{"formula": "K2CaHgBr6", "sg": "R3", "xc": "r²SCAN+rVV10 shifted to the HSE06 gap", "direct absorption edge (α = 1 μm⁻¹) [eV]": 3.50, "calculated absorption onset relative to the band gap [eV]": 0.24, "direct absorption edge (α = 10 μm⁻¹) [eV]": 3.79, "direct absorption coefficient at 589 nm [per μm]": 0.00, "photovoltaic efficiency limit of a 0.5 μm film from direct optical transitions [%]": 1.2}